Simulation summary

r2SCAN meta-GGA run on SmAuAs₂ [Cmce] (remark: 4f levels left out) finished: bandgap calculated with spin–orbit coupling (SOC) = 0.00 eV
r2SCAN meta-GGA run on Au₂TiAl [P4/mmm] finished: bandgap calculated with spin–orbit coupling (SOC) = 0.00 eV
HSE06 hybrid DFT run on La₂PdPtSb₂ [P3m1] finished: bandgap calculated with spin–orbit coupling (SOC) = 0.00 eV
HSE06 hybrid DFT run on Y₆Sb₂TeSe₃ [C2/m] finished: bandgap calculated with spin–orbit coupling (SOC) = 0.00 eV
r2SCAN meta-GGA run on Ca₂Pt₃CuAs₄ [P4̄m2] finished: bandgap calculated with spin–orbit coupling (SOC) = 0.00 eV
r2SCAN+rVV10 run on Rb₄LaNp₃Se₈ [R3̄m] finished: bandgap calculated with spin–orbit coupling (SOC) = 0.48 eV
HSE06 hybrid DFT run on CsMo₆Te₇ [R3̄] finished: bandgap calculated with spin–orbit coupling (SOC) = 0.00 eV
HSE06 hybrid DFT run on GaTaSe₂ [P6̄m2] finished: bandgap calculated with spin–orbit coupling (SOC) = 0.00 eV